Computed values

Calculations on a short-circuited V(001)/BaTiO3(001)/V(001) capacitor with a tetragonal P4mm film (17 cation-containing layers, TiO2 facing the electrodes, body-centred cubic V strained into registry with the film, atomically abrupt, monodomain) with RPBE on r2SCAN+rVV10 geometries (remark: not checked against measurements; the electrode is strained by up to 5.9%; carriers spilled into the film in r2SCAN+rVV10, so barriers and fields reflect a pinned band edge, not the interface) yield a normal component of the electric field within the film (negative if directed against the polarisation) of -0.7 MV/cm.